Compound	Space group	Case	Method	Remark	Result
CV2	P-3m1	-1.2% uniaxial strain along [11-20]	PBEsol+DMFT	-	maximum PM-phase persistent d-shell moment 0.100 μ_B; highest instantaneous on-site magnetic moment of the d electrons 1.768 μ_B; quasiparticle mass enhancement factor m*/mb 1.206
MgNiSb	#216	at the lattice parameters of InNiSb	PBEsol+DMFT	-	maximum PM-phase persistent d-shell moment 0.085 μ_B; highest instantaneous on-site magnetic moment of the d electrons 0.927 μ_B; quasiparticle mass enhancement factor m*/mb 1.285
CrTiCN	#160	under 7.5 GPa pressure	PBEsol+DMFT	-	maximum PM-phase persistent d-shell moment 1.781 μ_B; highest instantaneous on-site magnetic moment of the d electrons 2.470 μ_B
Ru2Ag	#187	-	PBEsol+DMFT	-	maximum PM-phase persistent d-shell moment 0.529 μ_B; highest instantaneous on-site magnetic moment of the d electrons 1.661 μ_B; quasiparticle mass enhancement factor m*/mb 1.428
PtNi2Ga	#119	-	PBEsol+DMFT	-	maximum PM-phase persistent d-shell moment 0.306 μ_B; highest instantaneous on-site magnetic moment of the d electrons 1.028 μ_B; quasiparticle mass enhancement factor m*/mb 1.809
Na2MnI5Br	#107	-	PBEsol+DMFT	-	maximum PM-phase persistent d-shell moment 3.729 μ_B; highest instantaneous on-site magnetic moment of the d electrons 3.900 μ_B
NbS	#8	-	PBEsol+DMFT	-	maximum PM-phase persistent d-shell moment 0.081 μ_B; highest instantaneous on-site magnetic moment of the d electrons 1.707 μ_B; quasiparticle mass enhancement factor m*/mb 1.114
Heusler Co2MnGa	Fm-3m	+3% uniaxial strain along [111]	PBEsol+DMFT	-	maximum PM-phase persistent d-shell moment 3.332 μ_B; highest instantaneous on-site magnetic moment of the d electrons 3.536 μ_B
Tl3VSe4	#217	-	PBEsol+DMFT	-	maximum PM-phase persistent d-shell moment 0.063 μ_B; highest instantaneous on-site magnetic moment of the d electrons 1.770 μ_B
CoP2O6	#162	-	PBEsol+DMFT	not the ground state	maximum PM-phase persistent d-shell moment 2.892 μ_B; highest instantaneous on-site magnetic moment of the d electrons 2.912 μ_B
K2PdTe2	Immm	-	PBEsol+DMFT	-	maximum PM-phase persistent d-shell moment 0.000 μ_B; highest instantaneous on-site magnetic moment of the d electrons 0.704 μ_B
CrCoNi3	#8	-	PBEsol+DMFT	-	maximum PM-phase persistent d-shell moment 1.259 μ_B; highest instantaneous on-site magnetic moment of the d electrons 2.504 μ_B; quasiparticle mass enhancement factor m*/mb 2.067